Relaxed structures from a DFT study of an adlayer of acac on Al/Cu-terminated η2-CuAl(001) (axes b < c < a)

They can include metastable forms and reference structures, such as a clean host or a free molecule. Learned potentials proposed many of the starting structures, and made any amorphous part.

A slab (Al72C35Cu66H49O14), relaxed in rev-vdW-DF2 with the first 96 atoms held:
236
Lattice="12.7364 0 0 -3.9308 11.6078 0 0 0 32.5" pbc="T T F"
Al 2.988 1.012 6
Al 9.356 1.012 6
Cu 0.957 2.48 6.026
Cu 7.325 2.48 6.026
Al 1.677 4.881 6
Al 8.045 4.881 6
Cu -0.354 6.35 6.026
Cu 6.015 6.35 6.026
Al 0.367 8.75 6
Al 6.735 8.75 6
Cu -1.664 10.219 6.026
Cu 4.704 10.219 6.026
Al 0.236 0.08 6.053
Al 6.604 0.08 6.053
Al -1.074 3.949 6.053
Al 5.294 3.949 6.053
Al -2.385 7.819 6.053
Al 3.984 7.819 6.053
Cu 3.058 3.192 7.314
Cu 9.426 3.192 7.314
Cu 1.748 7.061 7.314
Cu 8.116 7.061 7.314
Cu 0.438 10.931 7.314
Cu 6.806 10.931 7.314
Cu 5.284 1.789 7.399
Cu 11.652 1.789 7.399
Cu 3.973 5.659 7.399
Cu 10.341 5.659 7.399
Cu 2.663 9.528 7.399
Cu 9.031 9.528 7.399
Al 0.909 2.464 8.638
Al 7.277 2.464 8.638
Al -0.401 6.334 8.638
Al 5.967 6.334 8.638
Al -1.711 10.203 8.638
Al 4.657 10.203 8.638
Al 3.487 1.181 8.86
Al 9.855 1.181 8.86
Al 2.177 5.05 8.86
Al 8.545 5.05 8.86
Al 0.866 8.919 8.86
Al 7.235 8.919 8.86
Al 4.754 3.767 9.083
Al 11.123 3.767 9.083
Al 3.444 7.636 9.083
Al 9.812 7.636 9.083
Al 2.134 11.505 9.083
Al 8.502 11.505 9.083
Cu 1.69 0.572 10.321
Cu 8.059 0.572 10.321
Cu 0.38 4.442 10.321
Cu 6.748 4.442 10.321
Cu -0.93 8.311 10.321
Cu 5.438 8.311 10.321
Cu 2.605 3.039 10.406
Cu 8.974 3.039 10.406
Cu 1.295 6.908 10.406
Cu 7.663 6.908 10.406
Cu -0.015 10.777 10.406
Cu 6.353 10.777 10.406
Al 3.986 1.35 11.72
Al 10.354 1.35 11.72
Al 0.37 2.282 11.668
Al 6.738 2.282 11.668
Cu 4.707 3.75 11.694
Cu 11.075 3.75 11.694
Al 2.676 5.219 11.72
Al 9.044 5.219 11.72
Al -0.941 6.151 11.668
Al 5.427 6.151 11.668
Cu 3.397 7.62 11.694
Cu 9.765 7.62 11.694
Al 1.366 9.088 11.72
Al 7.734 9.088 11.72
Al -2.251 10.02 11.668
Al 4.117 10.02 11.668
Cu 2.086 11.489 11.694
Cu 8.455 11.489 11.694
Cu 1.75 0.593 12.982
Cu 8.119 0.593 12.982
Cu 0.44 4.462 12.982
Cu 6.808 4.462 12.982
Cu -0.87 8.331 12.982
Cu 5.498 8.331 12.982
Cu 2.666 3.059 13.067
Cu 9.034 3.059 13.067
Cu 1.355 6.928 13.067
Cu 7.723 6.928 13.067
Cu 0.045 10.798 13.067
Cu 6.413 10.798 13.067
Al 4.659 3.734 14.305
Al 11.028 3.734 14.305
Al 3.349 7.604 14.305
Al 9.717 7.604 14.305
Al 2.039 11.473 14.305
Al 8.407 11.473 14.305
Al 3.478 1.164 14.645
Al 0.886 2.486 14.59
Al -0.427 6.331 14.565
Al -1.728 10.159 14.577
Al 4.645 10.162 14.582
Al 7.318 2.574 14.685
Al 2.17 5.04 14.72
Al 8.53 5.096 14.66
Al 5.968 6.334 14.696
Al 0.863 8.887 14.677
Al 7.201 8.936 14.7
Al 9.817 1.155 14.82
Cu 1.27 0.46 16.048
Cu 7.633 0.479 16.001
Cu 5.389 1.897 15.978
Cu 10.535 5.648 16.012
Cu 9.227 9.492 16.033
Cu 11.789 1.862 16.074
Cu -0.02 4.322 16.107
Cu 4.939 8.135 16.129
Cu 2.825 9.589 16.09
Cu 6.209 4.222 16.25
Cu 4.125 5.732 16.165
Cu -1.415 8.128 16.174
Cu 8.535 4.35 16.967
Cu 3.24 1.44 17.065
Cu 7.253 8.316 17.06
Cu 0.63 9.043 17.093
Cu 2.031 5.007 17.195
Al 8.034 11.284 17.206
Al 1.415 11.393 17.218
Cu 9.532 1.459 17.387
Al -1.303 10.562 17.435
Al 10.742 3.615 17.548
Al -0.024 6.537 17.51
Al 9.236 6.989 17.516
Al 2.616 7.495 17.478
Al 1.049 2.549 17.61
Al 4.632 10.459 17.562
Al 4.156 3.664 17.692
Al 6.683 6.039 17.705
O 6.414 10.15 17.706
Al 7.214 2.31 17.798
H -2.098 8.633 18.639
O 6.172 0.638 18.737
H 4.539 6.558 18.71
C 7.076 10.887 18.853
O 11.195 4.339 19.138
C 10.109 0.471 19.225
H 4.013 1.264 19.237
O -1.657 10.886 19.243
O -0.245 6.764 19.3
O 2.695 7.995 19.306
O 0.481 2.274 19.374
O 9.394 6.749 19.39
O 4.382 10.581 19.42
O 7.27 2.957 19.523
H 2.326 4.192 19.529
H 0.741 4.876 19.493
H 7.934 9.039 19.471
O 4.376 3.79 19.58
O 6.703 5.89 19.576
C 4.688 6.957 19.719
C -2.326 8.763 19.703
H 10.71 1.19 19.784
H 2.454 1.645 19.916
H 1.979 9.88 19.944
C 7.345 9.853 19.914
H 0.424 10.693 19.903
C 6.01 0.393 20.025
C 5.127 11.484 19.99
C 3.522 1.625 20.15
C 1.423 4.318 20.138
C 9.76 7.661 20.235
C 3.657 7.767 20.153
C -2.042 10.034 20.151
C 5.858 6.531 20.322
H 6.409 9.399 20.286
C 0.793 3.005 20.425
C 11.025 4.45 20.409
C 1.42 10.725 20.37
C 3.987 2.982 20.538
H 9.344 3.196 20.496
C -0.415 6.565 20.564
C 6.939 2.569 20.708
H 7.898 10.301 20.749
H 3.642 0.91 20.966
C 6.376 1.319 20.983
H 1.696 4.9 21.022
H 0.404 8.488 21.009
H 10.825 2.47 21.143
C 10.238 3.399 21.099
C -1.139 5.508 21.118
C 8.983 0.027 21.476
H 7.758 4.376 21.48
C 0.287 7.512 21.489
C 3.605 8.396 21.509
H 1.31 10.614 21.458
H 2.785 9.108 21.586
C -2.102 10.507 21.57
H -2.06 11.598 21.604
H 1.291 7.108 21.7
C 9.395 7.51 21.678
H 4.547 8.918 21.717
O 12.037 0.67 21.759
H 9.037 1.083 21.767
C 0.617 2.653 21.76
C 7.169 3.527 21.832
C 6.2 6.776 21.757
C 3.9 3.24 21.911
H 9.112 6.474 21.887
H 6.417 7.845 21.91
H 8.544 8.169 21.911
H 4.163 11.166 21.908
H 5.968 11.177 21.89
H 6.168 1.077 22.025
H 7.078 6.201 22.047
H 9.973 3.689 22.123
H -1.248 10.091 22.134
H -3.023 10.182 22.068
H 6.189 3.882 22.187
H -1.23 5.484 22.204
O 3.414 5.546 22.271
H 3.481 7.609 22.266
H -2.511 7.802 22.332
C -0.017 1.523 22.363
H 5.348 6.517 22.396
H 3.803 2.319 22.491
H 1.034 3.382 22.456
H -0.235 7.608 22.452
H 7.666 3.034 22.683
C 3.692 4.407 22.701
C 0.138 1.375 23.873
H 0.647 0.421 24.085
C 3.728 4.217 24.216
H 11.877 1.312 24.335
H 0.707 2.191 24.339
H 3.925 3.183 24.528
H 2.773 4.555 24.647
H 4.512 4.87 24.632
